Ni2In-type strontium fluoride, at 12 GPa | AM05 | median optical excitation energy: 13.89 eV
Mn4Co3Ni [Amm2, #38] | PBEsol | E_f: 0.01 eV per atom
PdNi2InSb [P3m1, #156], +1% biaxial strain in the (0001) plane | r2SCAN | lattice parameter a: 4.242 Å | unit-cell edge length c: 5.317 Å | ρ_calc: 9.226 g/cm3 | average nearest-neighbor distance ⟨dNN⟩: 2.557 Å | shortest In–X distance (X in the first shell): 2.627 Å | distance from In to its farthest first-shell neighbor: 2.817 Å
HfTa2C [Cmmm, #65] | r2SCAN | V/N: 16.0 Å^3/atom
chalcopyrite copper indium telluride | r2SCAN | E_f: -0.37 eV per atom; vs experiment: formation enthalpy = -107.1 kJ/mol, or -0.2775 eV/atom
L12 Ti3Au | vdW-DF-cx (remark: without LO-TO splitting) | top zone-centre optical mode: 267 cm-1
PdSi2 [Fm-3m, #225] | LDA (remark: doubtful: it includes the strain energy of another functional's geometry) | E_f: -0.28 eV per atom
SiCAs2 [Pmn21, #31] | HLE17 | calculated Eg^dir: 0.678 eV